DFT results

PBEsol predicts that rock salt GaN with P on 2.08% of the anion sites (Ga48PN47 supercell, cell shape and volume relaxed to zero stress) (remark: not checked against measurements) has a lattice constant a of 4.243 Å.

LDA gives vacancy-compensated Ca-doped Pca2₁ HfO2, Ca on 6.25% of cation sites and vacancies on 3.12% of O sites (ε_xx = ε_yy = -2% referred to the polar phase's (001) plane, this phase's own lowest-energy orientation, one SQS realization, Hf30Ca2O62) (remark: not checked against measurements) a shortest edge of the pseudocubic cell of 4.881 Å, a middle edge of the pseudocubic cell of 5.086 Å and a longest edge of the pseudocubic cell of 5.218 Å.

r²SCAN+rVV10 gives the reaction N-H* + Cu(dmap)2 → N-Cu(dmap)* + Hdmap (first ligand exchange; dmap = 1-dimethylamino-2-propoxo) on β-Si3N4(0001) terminated with 6.0 NH2 and 6.0 NH groups per nm² (in-plane supercell area 1.50 nm²) a length of the new Cu-N bond in the product of 1.80 Å.

r²SCAN+rVV10 predicts that the reaction Co(THF)2* + 2 Cl* → CoCl2(THF)2(g) at the added Co atom (originally bonded to 4 Cl) on CoCl2(10-14) with an extra CoCl2 formula unit (1.49 nm² slab cell) (remark: not checked against measurements) has a desorption energy of the etch product of 1.58 eV.

ωB97X-D3(BJ) predicts that the activated complex in the gas-phase abstraction reaction of RhH(CO)4 with atomic bromine that yields Rh(CO)4 and HBr (on the doublet potential energy surface) has a magnitude of the imaginary frequency of 557 cm-1, a Rh-Br distance (additional bond between the two reactants) of 2.99 Å, a Rh-Br Mayer bond order (additional bond between the two reactants) of 0.44, a total Hirshfeld charge on the first reactant's atoms of 0.29 e and a net spin population on the first reactant's atoms of 0.63.

r²SCAN+rVV10 gives InP (110) surface, bare before adsorption, with 10.9 × 10¹⁴ I atoms/cm² adsorbed (1.47 nm² slab cell) (remark: a rebuilt layer, which a real surface needn't reach; from a provisional projection) a mean ICOHP of the intact back bonds to In before the modification (lifted surface P bonded to 1 I of the added atoms) of -5.07 eV and a mean ICOHP of the intact back bonds to In after the modification (lifted surface P bonded to 1 I of the added atoms) of -4.40 eV.

HISS predicts that an N dangling bond (backed by two Si) with added H near the interface of Si3N4 on the polar faces of GaN (5.3 Å into the amorphous Si3N4 from interface 1, the Ga face, (0001), of GaN against Si3N4) (remark: one site in one model; a lower structure may be missing; a form with H as a separate proton is probably lower; not checked against measurements) has a binding energy (positive if bound) relative to a free H atom (charge 0 before and after) of 4.49 eV and a binding energy (positive if bound) relative to a free H atom (Fermi level at the VBM of GaN) of 2.32 eV.

r²SCAN+rVV10 gives wurtzite Al0.75Sc0.25N carrying Be on the cation sublattice at 8.33% site occupancy and O on the anion sublattice at 8.33% site occupancy (unstressed, one Al32Sc12Be4N44O4 SQS, uniform polarity inversion across the flat-layer hexagonal state) a mean travel of the anions relative to the cations of 1.095 Å and an effective charge of an anion over its travel of -2.89 e.

rev-vdW-DF2 gives the sublimation 1/2 Ti2(C7H12N3)4(NtBu)2(s) → TiC18H33N7(g) (C7H12N3 has SMILES C1CN=C2[N-]CCCN2C1) (Pbca molecular crystal, 4 f.u. per primitive cell) (remark: this method missed its lab check on differences between like compounds; this functional's sublimation energies depend on the pseudopotentials) a static sublimation energy (no vibrations) of 203.4 kJ/mol and a sublimation enthalpy at 298 K (estimated as the static energy minus 2RT) of 198.4 kJ/mol.

PBEsol on HSE06 geometries predicts that Pd on Zn's site in wurtzite ZnO (P63mc) (charge +2, spin 1, about C3v symmetry, nucleus: Zn with 4 O at 1.94 to 2.01 Å, 3.37 Å from the atom with the most spin, mean of 6 alike) has a quadrupole coupling eQVzz/h of ⁶⁷Zn of 16.3 MHz and a net spin on the atom (in its Voronoi cell) of 0.018 electrons.

harmonic transition-state theory on RPBE//rev-vdW-DF2 predicts that *HCOOH → *CHOH + *O on CO*-precovered Ru(10-15), 8.9 CO* nm⁻² (slab cell with a surface area of 1.35 nm²) (remark: the layer rearranges into a higher form than its reference, and a lower one may exist; the barrier may be too high, as the path starts above the reactants' lowest state; the search may have missed a lower arrangement of the layer) has a log10 of the backward rate constant in s⁻¹ (300 °C, per site at unit coverages) of 4.5.

HSE06 predicts that Au on Si's site next to interstitial Na in diamond cubic Si (Fd-3m) (charge -1, spin 1/2, about C1 symmetry, nucleus: Si with 4 Si at 2.35 to 2.36 Å, 5.89 Å from the atom with the most spin) has a net spin on the atom (in its Voronoi cell) of 0.035 electrons, a net s spin on the atom (in its PAW sphere) of 0.003 electrons, a net p spin on the atom (in its PAW sphere) of 0.010 electrons and a net d spin on the atom (in its PAW sphere) of 0.002 electrons.

PBEsol ΔSCF on HSE06 geometries predicts that a Zn atom (bonded to 1 N at 1.91 Å and 3 O at 1.92 to 2.08 Å; bonded to the added N; 0.5 Å into the amorphous InGaZnO4 from the interface) at an O vacancy with added N (charge +1; 0.3 Å into the amorphous InGaZnO4 from the interface) in a stack of a-SiO2-coated a-InGaZnO4 (remark: atoms' shifts narrowly missed their lab check; one small model of the interface; includes a wider rearrangement of the stack) has a core-level Zn 2p binding-energy shift (relative to the mean line inside the amorphous InGaZnO4 without the defect) of 0.31 eV, an initial-state part of the Zn 2p shift (relative to the mean line inside the amorphous InGaZnO4 without the defect) of 0.44 eV and a final-state (screening) part of the Zn 2p shift (relative to the mean line inside the amorphous InGaZnO4 without the defect) of -0.13 eV.

HSE06 predicts that a Ge atom occupying an Al lattice site next to a Si atom occupying an Al lattice site in corundum (Al2O3) (charge -1, spin 1/2, about C3 symmetry, nucleus: O with 4 Al at 1.87 to 1.99 Å, 2.81 Å from the atom with the most spin, mean of 3 alike) (remark: this charge is never the stable one) has a net p spin on the atom (in its PAW sphere) of 0.025 electrons.

r²SCAN+rVV10 gives a surface Zr atom (bonded to 6 O, and to N of the adsorbate; 0.8 Å below the adsorbate-free surface's top heavy atom; one of 2 alike) beside intact adsorbed Ta(NMe2)5 on ZrO2(-111) (monoclinic, clean surface) (coverage 0.75 × 10¹⁴ cm⁻²) (remark: partly dissociated, with a bond stretched by over 18%) a shortest bond length Zr-O of 2.11 Å, a longest bond length Zr-O of 2.22 Å and a bond length Zr-N (to the adsorbate) of 2.34 Å.

optB88-vdW//rev-vdW-DF2 gives IrCl(CO)3 adsorbed on Al/Ir-terminated IrAl(110) precovered with 3.9 C2H5 per nm² (1.02 nm² cell) (remark: the same calculation in rev-vdW-DF2 missed its lab check on clean surfaces) an adsorption energy (negative if bound) of -2.73 eV.

DD-RSH-CAM gives a Co atom occupying a Mg lattice site in ordered Mg0.5Zn0.5O (Pmc21) (chemically ordered alloy) (remark: a further charge may be stable; this method missed its lab check) a highest stable charge of 3 e and a lowest stable charge of 0.00 e.

rev-vdW-DF2 predicts that a single Ga adatom on monolayer MoTe2 (remark: the same calculation in r2SCAN+rVV10 missed its lab check on barriers) has a hopping diffusion barrier in the easiest direction of 0.137 eV.

rev-vdW-DF2 gives SiCl4 on Si-precovered (8.9 nm⁻²), Si-terminated Mo3Si(110) (slab cell with a surface area of 1.35 nm²) a longest Cl-Si bond length within the adsorbate of 2.04 Å.

RPBE//rev-vdW-DF2 predicts that the reaction MoH2Cp2* → MoHCp2* + H* on Mo(321) precovered with 10.8 NH per nm² (slab cell with a surface area of 1.67 nm²) (remark: a pose with a barely broken bond is lower; an adsorbed state may be short-lived; no saddle, as the path falls straight to the products; the reactant is unbound in this method, so this means little) has an energy of the proposed path's top above the adsorbed reactant of 2.49 eV.

ωB97M-V/SMD//B3LYP-D4 predicts that aqueous Si-N bond scission in Si(NHSiH3)F2-NHSiH3 (a cluster representing silicon nitride) by H3PO4 in the presence of H3O⁺ (3 additional explicit water molecules, 1 M preassociated etchant, associative pathway) (remark: this method missed its lab check; the vibrations don't confirm a saddle) has an electronic energy of the second transition state relative to the separated reactants (Si-N breaks) of -43.7 kJ/mol.

rev-vdW-DF2 gives SiCl3CH3(ads) → SiCl2CH3(ads) + Cl(ads) on Si-terminated Mo5Si3(110) a Si-Cl distance in the transition state (breaking bond) of 2.33 Å, a magnitude of the transition state's imaginary frequency (rigid slab) of 78 cm-1, a net Bader charge on the adsorbate in the transition state of -0.27 e and a zero-point correction to the forward barrier of -0.02 eV.

HSE06 predicts that Ge on La's site next to interstitial O in hexagonal La2O3 (P-3m1) (charge +2, spin 1/2, about C1 symmetry, nucleus: La with 7 O at 2.31 to 2.72 Å, 3.64 Å from the atom with the most spin) has a net spin on the atom (in its Voronoi cell) of 0.005 electrons, a net s spin on the atom (in its PAW sphere) of 0.001 electrons, a net p spin on the atom (in its PAW sphere) of 0.003 electrons and a net f spin on the atom (in its PAW sphere) of 0.001 electrons.

LAK on r²SCAN geometries gives a Ga atom (neighbours O at 1.88, 1.89 and 1.90 Å; nearest metal Ga at 3.03 Å; 2.27 Å from the defect) with the most spin in its sphere at an O vacancy holding one H (charge 0; as H on metal; the missing O was bonded to 3 Ga; nearest metals Ga at 1.9 Å, Ga at 2.1 Å, Ga at 2.3 Å, Ga at 3.1 Å and Ga at 3.1 Å) in non-crystalline Ga2O3 (remark: a learned potential made the glass; this form is never the stable one in HSE06) a net s spin on the atom (in its PAW sphere) of 0.192 electrons, a net p spin on the atom (in its PAW sphere) of 0.100 electrons and a net d spin on the atom (in its PAW sphere) of 0.006 electrons.

r2SCAN gives a-Sn-Zn-O (Sn:Zn = 1:1) containing an H_i defect (defect charge +1, hydroxyl bridging Zn and Sn via its O, with bonds of 1.94 and 2.13 Å respectively, H to next O 1.85 Å) (remark: a learned potential made the glass; this method's wavenumbers just missed their lab check) a harmonic O-H stretch wavenumber of 3376 cm-1, a O-H bond length of 0.983 Å and a Bader charge of H of 0.61 e.

r²SCAN-D4//ωB97X-D3(BJ) gives the gas-phase dissociation La(OAc)3 → La(OAc)2 + OAc (remark: not checked against measurements) a bond dissociation energy at 0 K of 5.53 eV.

LAK on r²SCAN geometries gives a Zn atom (bonded to 4 O; 2.91 Å from the defect) at an O vacancy holding one H (charge +1; as H on metal; the missing O was bonded to 1 Ga and 2 Zn; nearest metals Zn at 1.8 Å, Ga at 1.8 Å, Ga at 2.8 Å, Zn at 2.9 Å and Zn at 3.4 Å) in amorphous In-Ga-Zn oxide (In:Ga:Zn = 1:3:6) (remark: such values missed their lab check; a learned potential made the glass) a quadrupole coupling C_Q of ⁶⁷Zn of -20.0 MHz.

HSE06+D3(BJ)//r²SCAN+rVV10 predicts that Zn_4 on α-cristobalite SiO2(101) with 4.9 F/nm² (most stable cluster geometry obtained, surface reaction not included) (remark: the same calculation in r2SCAN+rVV10 missed its lab check) has a binding energy per atom against isolated adatoms (positive if bound) of 0.09 eV, a binding energy per atom against free atoms (positive if bound) of 0.34 eV and an energy to split into adsorbed clusters of 2 and 2 atoms of 0.31 eV.

rev-vdW-DF2 gives an ordered monolayer of the thiol C12H10S (R-SH → RS* + ½ H2, R = biphenyl-4-yl) on bare Al(111) (3.63 molecules per nm², 1 per cell) (remark: this kind of calculation missed its lab check; such changes were mostly too negative; a thicker slab binds a little more weakly) a change in work function on coating of -0.59 eV.

ωB97M-V/SMD//B3LYP-D4 gives the transition state in the aqueous oxidation of the Si-H bond of Si(SiH3)(SnH3)(OH)-H (a cluster model of SiGeSn) by H2O2 (3 further explicit waters, etchant at 1 mol/L, one-step oxidation; at this point: Si-O forms, H-O forms, Si-H breaks and O-O breaks) a Si-H Wiberg bond order (bond to the leaving group) of 0.72, an intrinsic atomic orbital charge on the central Si of 0.81 e, an intrinsic atomic orbital charge on the leaving H of -0.14 e and a Si-O Wiberg bond order (forming bond) of 0.43.

RPBE on r²SCAN geometries gives Re on Zr's site in amorphous Ni50Zr50 (mean over sites) (remark: not checked against measurements; a learned potential made the glass; only 1 site gave a value; sites were chosen for an easy hop of the host's atom) a barrier to hop into a neighbouring Zr vacancy of 1.05 eV.

LAK on r²SCAN geometries gives heavily doped GaP (F-43m) with 3.12% substitution of P by S ([S] = 7.7×10²⁰ cm⁻³) (periodic dopants in charge state q = 0, undoped lattice parameters from r2SCAN, w/o SOC) (remark: not checked against measurements) an energy of the conduction valley at L relative to the band edge (undoped host) of 0.230 eV, a change on doping in the energy of the conduction valley at L relative to the band edge of 0.029 eV, an energy of the conduction valley at Γ relative to the band edge (undoped host) of 0.665 eV and a change on doping in the energy of the conduction valley at Γ relative to the band edge of -0.034 eV.